First-principles data

Q: What does r²SCAN+rVV10 give for KAgCl2 [Cmcm]?
A: The nearest-neighbour Ag–Cl distance is 2.53 angstrom and the nearest-neighbour K–Cl distance is 3.11 angstrom.

Task: estimate the r2SCAN result for K3MgNp2O9 [P-3m1].
Answer: nearest-neighbour Np–O distance 1.97 angstrom, nearest-neighbour Mg–O distance 2.14 angstrom and nearest-neighbour K–O distance 2.88 angstrom